Simulation summary

DFT-r2SCAN predicts that tetragonal Ba2OTe (space group P4/nmm) ([001], [100] shear strain component = +1.5%) has a ΔE vs. the undeformed cell of 0.256 meV/atom and a shear stress τ of 0.169 GPa.

MACE-MPA-0 (machine-learned potential) gives monoclinic Mg4ZnCdO6 (space group C2/m) a heat of formation of -2.28 eV atom⁻¹.

SevenNet-l3i5 (machine-learned potential) gives tetragonal Dy2AsO2 (space group I4/mmm) a heat of formation of -2.72 eV atom⁻¹.

rev-vdW-DF2 predicts that Na3Ag2AuF6 (space group C2/m) (+0.8% biaxial strain in the (001) plane) has a ΔE vs. the undeformed cell of 0.349 meV/atom and a direction-averaged in-plane stress σip (positive for tension) of 0.315 GPa.

DFT-r2SCAN gives tetragonal Rb4SSe (space group P4/mmm) (under biaxial strain of +1% in the (001) plane) a wavenumber of the lowest-lying optical phonon at the Brillouin zone centre (negative if imaginary) of 48.17 cm-1, an average high-frequency dielectric constant of 3.037, a static refractive index n(0) averaged over directions of 1.743 and a linear birefringence (e-ray index minus o-ray index) of 0.000.

DFT-r2SCAN gives tetragonal Sr4GeS5 (space group I4) (remark: without LO-TO splitting) a highest phonon wavenumber at q = 0 (without LO–TO splitting) of 276 cm-1.

vdW-DF2 gives tetragonal ZnHfBi (space group P4/nmm) a mean density of states in a window of roughly ±0.2 eV centred on EF of 0.511 states/eV per atom.

DFT-PBEsol predicts that Sn2GeSe3 (space group P3m1) (+1.6% biaxial strain in the (11-20) plane) has a wavenumber of the lowest-lying optical phonon at the Brillouin zone centre (negative if imaginary) of 20.39 cm-1.

DFT-HSE06 gives trigonal InAl3P3Sb (space group P3m1) (remark: without LO-TO splitting) a highest phonon wavenumber at q = 0 (without LO–TO splitting) of 456 cm-1.

DFT-r2SCAN gives orthorhombic MoAgNi2 (space group Pmm2) (lattice parameters set to MoRuNi2 values) an electron-phonon coupling parameter of 1.363 and an electron mean free path λ (300 K) of 1.712 nm.

PET-OMat-S+D3(BJ) (machine-learned potential) predicts that tetragonal AgZn2InSe4 (space group I-42m) (under biaxial strain of -3% in the (001) plane) has a volume of 24.6 Å^3/atom.

DFT-r2SCAN gives W4C3 (space group Cmmm) a mean density of states in a window of roughly ±0.2 eV centred on EF of 0.332 states/eV per atom.

r²SCAN+SOC predicts that monoclinic Li2MgGeSe2S2 (space group C2) has an E_mix (ref. Li2MgGeS4 and Li2MgGeSe4, both I-4) of 5.013 meV/atom.

DFT (LDA) predicts that tetragonal Na5BrI4 (space group I4/mmm) has a hole conductivity effective mass (directional harmonic mean) of 0.906 mₑ.

PET-OMAD-S+D3(BJ) (machine-learned potential) gives monoclinic HfZrTiS6 (space group Cm) (-2.4% axial strain in the [010] direction) (remark: without LO-TO splitting) a highest phonon wavenumber at q = 0 (without LO–TO splitting) of 359 cm-1.

PBEsol+SOC predicts that rocksalt barium monoxide (under 1 GPa pressure) has a computed energy gap of 1.84 eV. In the lab, BaO (rocksalt, Fm-3m) at ambient pressure shows a band gap of 4.0 eV.

DFT-HSE06 predicts that SrCaYAgSe4 (space group P2/m) has a computed direct band gap of 2.238 eV.

rigid-ion Morse (force field) predicts that MgZn3Ge2O8 (space group R-3m) has a modulus of rigidity (Hill average) of 89.72 GPa, a Hill-averaged Young's modulus of 230.8 GPa, a highest Gamma-point phonon wavenumber of the calculated cell of 886.4 cm-1, an E_mix (ref. Mg2GeO4 and Zn2GeO4, both Fd-3m) of 0.863 meV/atom, a Poisson's ratio (Voigt–Reuss–Hill average) of 0.286 and a polycrystalline longitudinal elastic wave velocity vl of 7.199 km s⁻¹.

DFT (LDA) predicts that Y4CuAg3Sn2 (space group Cm) (remark: doubtful: it includes the strain energy of another functional's geometry) has an E_mix (ref. Y2Cu2Sn and Y2Ag2Sn, both Cmmm) of 7.814 meV/atom.

DFT-PBEsol predicts that triclinic ZnTlAlSe2STe (space group P1) has an effective mass of electrons of 0.11 mₑ.

rVV10 predicts that trigonal Zn2OCl2 (space group P-3m1) has a wavenumber of the lowest-lying optical phonon at the Brillouin zone centre (negative if imaginary) of -124.3 cm-1.

DFT-HSE06 gives monoclinic Ca4H6BrCl (space group C2/m) (under biaxial strain of +0.75% in the (010) plane) a computed energy gap of 2.57 eV.

GFN1-xTB (tight binding) gives trigonal InGa2N3 (space group P3m1) (under biaxial strain of +1.2% in the (0001) plane) a volume of 14.5 Å^3/atom.

DFT-r2SCAN predicts that tetragonal Nb2CuGe (space group P4/mmm) has a volume of 15.6 Å^3/atom.